| formula | symmetry | method | absorption cross section per unit volume of a small sphere in water from 400 to 700 nm [μm²/μm³] | absorption cross section per unit volume of a small sphere in water from 700 to 1350 nm [μm²/μm³] |
|---|---|---|---|---|
| MgPdTe | #62 | r²SCAN | 8.7 | 3.1 |
| Cu2Sb-type MnFeAs | - | r²SCAN | 16 | 4.3 |
| ScIr6Ga5 | #65 | r²SCAN | 11 | 5.8 |
| YCuP | P-6m2 | r²SCAN | 13 | 4.1 |
| LaRu2CP | #63 | r²SCAN | 13 | 5.5 |
| Y6Zn5Ga | Cmmm | r²SCAN | 15 | 5.4 |
| SrIr2Zn3 | #191 | r²SCAN | 24 | 3.4 |
| La3Ag4P4O2 | I4/mmm | r²SCAN | 9.1 | 7.5 |
| BaPtZnIn2 | #129 | r²SCAN | 25 | 5.3 |
| Ca2Pt3In | #166 | r²SCAN | 24 | 4.0 |
| TaCoRh2 | #123 | r²SCAN | 6.6 | 2.8 |
| Y8Ge3Se3S | #166 | r2SCAN+rVV10 | 18 | 8.7 |
| Mg5Zr | #2 | r²SCAN | 12 | 4.2 |
| Ba2Pt8As | #38 | r²SCAN | 16 | 4.8 |
| Ta2RhCu | #99 | r²SCAN | 9.2 | 5.0 |
| Nb6NiC4 | #63 | r²SCAN | 13 | 4.9 |